Calculated properties

adsorbed HCOOH splitting into adsorbed HCO and OH on Rh(111) predosed with 1.9 (Cp) per nm², 1.57 nm² cell by harmonic transition-state theory on r2SCAN+rVV10//rev-vdW-DF2 (remark: the same calculation in rev-vdW-DF2 missed its lab check on clean surfaces' barriers; any barrier to entering the layer is left out; the slab's lower magnetic state isn't used) → base-10 logarithm of the reaction probability per incident gas molecule at 300 °C, if not blocked by the layer 0.0